## NbN (Fm-3m), under uniaxial strain perpendicular to (100), in-plane lattice parameters fixed
r²SCAN results
remark: in r2SCAN the structure is unstable, or nearly so, even before it's strained
longitudinal modulus (at small strain): 694 GPa